Computed values

When BaIr₂O₆ in No. 146 is calculated with r²SCAN (remark: without LO-TO splitting), the ω_max(Γ) is 702 cm^-1. When Sr₂CdAs₂ in No. 36 (absolute temperature 600 K) is calculated with r²SCAN+rVV10, the lattice contribution to the thermal conductivity is 1.1 W m⁻¹ K⁻¹, the isotope-pure lattice thermal conductivity (LTC) is 1.1 W m⁻¹ K⁻¹, the κph with boundary scattering for 100 nm grains is 0.87 W m⁻¹ K⁻¹, the lattice thermal diffusivity αL is 0.73 mm²/s, the ρc_v is 1.44 MJ/(m³ K) and the heat-capacity-weighted mean anharmonic linewidth relative to frequency (%) is 4.0. We ran r²SCAN on Au₃ScO₆ in No. 2 (absolute temperature 600 K) and found that its median group speed of heat-carrying modes in the direction of best heat conduction is 2.5 km/s and its median τph (heat carriers, highest-κ direction) is 6.0 ps. We ran r²SCAN on AgZnGaS₃ in No. 8 (absolute temperature 600 K) and found that its wavenumber below which vibrational modes carry 50% of the heat current is 29 cm^-1 and its wavenumber below which vibrational modes carry 90% of the heat current is 116 cm^-1. We ran r²SCAN with spin–orbit coupling on holes in Ag₂CdGeTe₂Se₂ in No. 5 (remark: The undoped crystal's own electrons and holes change the coefficient by 10 μV/K or more up to 10¹⁹ per cm³ at 600 K and up to 10²⁰ at 900 K, and the second set's often at heavier doping and lower temperature too. Those values, of which some even have their sign reversed, hang on the gap, and on giving electrons and holes the same relaxation time. r2SCAN usually makes a gap too narrow. HSE06 gives these bands a gap of 0.67 eV) and found that its S (600 K, doping 1e+18 cm⁻³) is -64 μV/K, its S (600 K, doping 1e+19 cm⁻³) is 358 μV/K, its S (600 K, doping 1e+20 cm⁻³) is 234 μV/K and its S (600 K, doping 1e+21 cm⁻³) is 107 μV/K. We ran r²SCAN on Ba₃YRhO₆ in No. 167 and found that its root mean square atomic displacement (O, ∥ c, 298 K) is 0.079 Å and its rms vibrational amplitude of oxygen in a direction perpendicular to c at 298 K is 0.087 Å. When electrons in SrSn₂As₂ in No. 166 is calculated with r²SCAN with spin–orbit coupling (remark: The undoped crystal's own electrons and holes change the coefficient by 10 μV/K or more up to 10¹⁹ per cm³ at 300 K, up to 10²⁰ at 600 K and up to 10²⁰ at 900 K, and the second set's often at heavier doping and lower temperature too. Those values hang on the gap, and on giving electrons and holes the same relaxation time. r2SCAN usually makes a gap too narrow. HSE06 gives these bands a gap of 0.03 eV), the S (900 K, doping 1e+18 cm⁻³) is -73 μV/K, the S (900 K, doping 1e+19 cm⁻³) is -88 μV/K, the S (900 K, doping 1e+20 cm⁻³) is -175 μV/K and the S (900 K, doping 1e+21 cm⁻³) is -100 μV/K. We ran r²SCAN on Mn3GaVSe8 in R3m (at 300 K) (remark: metallic, and in good metals electrons carry most of the heat; the lattice part leaves out scattering by electrons, so may be too high) and found that its lattice contribution to the thermal conductivity is 1.9 W m⁻¹ K⁻¹, its isotope-pure lattice thermal conductivity (LTC) is 1.9 W m⁻¹ K⁻¹, its κph with boundary scattering for 100 nm grains is 1.2 W m⁻¹ K⁻¹, its lattice thermal diffusivity αL is 1.0 mm²/s, its ρc_v is 1.77 MJ/(m³ K) and its heat-capacity-weighted mean anharmonic linewidth relative to frequency (%) is 3.0. We ran r²SCAN on LaYGa₂O₆ in No. 26 (absolute temperature 600 K) and found that its heat-carrier mean free path (median) is 17 nm, its median speed of heat-carrying phonons is 3.3 km/s and its median τ of heat-carrying phonons is 4.5 ps. We ran HSE06 with spin–orbit coupling on holes in NaNbO₂ in No. 194 and found that its S (600 K, doping 1e+18 cm⁻³) is 545 μV/K, its S (600 K, doping 1e+19 cm⁻³) is 348 μV/K, its S (600 K, doping 1e+20 cm⁻³) is 165 μV/K and its S (600 K, doping 1e+21 cm⁻³) is 54 μV/K. We ran r²SCAN with spin–orbit coupling on electrons in KSnAs in P63mc (remark: The undoped crystal's own electrons and holes change the coefficient by 10 μV/K or more up to 10¹⁸ per cm³ at 900 K, and the second set's often at heavier doping and lower temperature too. Those values hang on the gap, and on giving electrons and holes the same relaxation time. r2SCAN usually makes a gap too narrow. HSE06 gives these bands a gap of 0.87 eV) and found that its peak thermoelectric power factor per relaxation time at 300 K is 17 ×10¹⁰ W/(m K² s), its peak thermoelectric power factor per relaxation time at 600 K is 51 ×10¹⁰ W/(m K² s) and its peak thermoelectric power factor per relaxation time at 900 K is 89 ×10¹⁰ W/(m K² s). We ran r²SCAN+U on Na₂MnSiO₄ in No. 7 (absolute temperature 300 K) and found that its cubic anharmonicity of the forces at classical thermal amplitudes as a percentage of the harmonic term is 17, its percentage share of four-phonon interactions in the scattering of heat-conducting phonons is 12 and its coherences' conductivity κC as a percentage of total lattice thermal conductivity is 8. When NaGaSiO₄ in No. 173 is calculated with r²SCAN (remark: signs depend on the cell's orientation), the r33^el is -0.17 pm/V, the r13^el is -0.01 pm/V, the r41^el is 0.00 pm/V and the r51^el is -0.01 pm/V. We ran r²SCAN+rVV10 on Ca₂Ga₂Se₂S₃ in No. 164 and found that its Ca RMS displacement per axis at 0 K is 0.050 Å, its Ga RMS displacement per axis at 0 K is 0.045 Å, its Se RMS displacement per axis at 0 K is 0.043 Å and its S RMS displacement per axis at 0 K is 0.054 Å. When BiAl₂SbO₈ in No. 65 (absolute temperature 600 K) is calculated with r²SCAN, the cubic anharmonicity of the forces at classical thermal amplitudes as a percentage of the harmonic term is 17, the percentage share of four-phonon interactions in the scattering of heat-conducting phonons is 6 and the coherences' conductivity κC as a percentage of total lattice thermal conductivity is 5. We ran r²SCAN on post-perovskite CaSnO₃ and found that its highest infrared-active longitudinal optical mode frequency is 725 cm^-1. We ran r²SCAN on Y2Se2S in Cmcm (at 600 K) and found that its wavenumber below which modes carry 50% of the heat in a polycrystal with 100 nm grains is 88 cm^-1 and its wavenumber below which modes carry 90% of the heat in a polycrystal with 100 nm grains is 225 cm^-1. We ran r²SCAN on K2SrNb6Cl18 in R-3 (at 300 K) and found that its lattice contribution to the thermal conductivity is 0.71 W m⁻¹ K⁻¹, its isotope-pure lattice thermal conductivity (LTC) is 0.71 W m⁻¹ K⁻¹, its κph with boundary scattering for 100 nm grains is 0.57 W m⁻¹ K⁻¹, its lattice thermal diffusivity αL is 0.46 mm²/s, its ρc_v is 1.55 MJ/(m³ K) and its heat-capacity-weighted mean anharmonic linewidth relative to frequency (%) is 3.9. When Cu₂CrS₄ in No. 121 is calculated with HSE06 with spin–orbit coupling, the Seebeck coefficient S of the undoped material at 600 K is 538 μV/K and the Seebeck coefficient S of the undoped material at 900 K is 428 μV/K. When Sn₃(BF₄)F₅ in No. 14 is calculated with r²SCAN+rVV10 (remark: without LO-TO splitting), the ω_max(Γ) is 1134 cm^-1. When BaCu₂Ga in No. 166 is calculated with r²SCAN, the intrinsic resistivity at 300 K is 22.0 uOhm cm. When LaTiSbO₆ in No. 149 is calculated with r²SCAN (remark: signs depend on the cell's orientation), the piezoelectric charge constant (d14) is -4.9 pC/N and the piezoelectric charge constant (d22) is -0.2 pC/N. We ran HSE06 with spin–orbit coupling on holes in vacancy-ordered double perovskite Cs₂HfI₆ and found that its S (600 K, doping 1e+18 cm⁻³) is 716 μV/K, its S (600 K, doping 1e+19 cm⁻³) is 518 μV/K, its S (600 K, doping 1e+20 cm⁻³) is 323 μV/K and its S (600 K, doping 1e+21 cm⁻³) is 150 μV/K. When electrons in CdBe₄Te₅ in No. 119 is calculated with r²SCAN with spin–orbit coupling, the peak thermoelectric power factor per relaxation time at 300 K is 12 ×10¹⁰ W/(m K² s), the peak thermoelectric power factor per relaxation time at 600 K is 32 ×10¹⁰ W/(m K² s) and the peak thermoelectric power factor per relaxation time at 900 K is 52 ×10¹⁰ W/(m K² s).